| Formula | Symmetry | Theory | High-frequency dielectric constant ε∞ (r2SCAN) |
|---|---|---|---|
| RbBaCuC₄ | I4mm, tetragonal | DFT-r2SCAN | 3.38 |
| antifluorite disodium selenide | - | DFT-r2SCAN | 3.52 |
| Na3P7 | R3c | DFT-r2SCAN | 5.39 |
| LaPdBi | F-43m | DFT-r2SCAN | 19.12 |
| BaBOF₃ | P2₁, monoclinic | DFT-r2SCAN | 2.43 |
| RaSr₂Cl₆ | Immm, orthorhombic | DFT-r2SCAN | 2.78 |
| RbP₃O₈ | C2, monoclinic | DFT-r2SCAN | 2.01 |
| KBiF₄ | I4₁/amd, tetragonal | DFT-r2SCAN | 2.67 |
| Rb₂SbBrCl₄ | C2, monoclinic | DFT-r2SCAN | 3.59 |
| ScSeI | Pmmn, orthorhombic | DFT-r2SCAN | 6.22 |
| KGaSn₂Se₆ | P1, triclinic | DFT-r2SCAN | 6.12 |
| LiInS₂ (lithium indium disulfide) | Cm, monoclinic | DFT-r2SCAN | 4.67 |
| NaCd₄P₃ | R-3m, rhombohedral | DFT-r2SCAN | 11.61 |
| stillwellite-type LaSiBO₅ | P3₁21, trigonal | DFT-r2SCAN | 3.29 |
| MgPtO₃ | R-3, rhombohedral | DFT-r2SCAN | 5.34 |
| CsRb₂BiF₆ | R3, rhombohedral | DFT-r2SCAN | 2.18 |
| Sr2ScGaO5 | Ima2 | DFT-r2SCAN | 3.65 |
| ThHfBr2Cl6 | C2 | DFT-r2SCAN | 3.58 |
| defect chalcopyrite cadmium aluminum sulfide | - | DFT-r2SCAN | 4.62 |
| K₂ZnSiTe₄ | C2, monoclinic | DFT-r2SCAN | 5.26 |
| LuOCl (lutetium oxide chloride) | Pmmn, orthorhombic | DFT-r2SCAN | 3.05 |
| Ag3TaS4 | P-43m | DFT-r2SCAN | 4.56 |
| Zn₂SnS₄ | I-42m, tetragonal | DFT-r2SCAN | 5.76 |
| LiScS₂ | R-3m, rhombohedral | DFT-r2SCAN | 6.15 |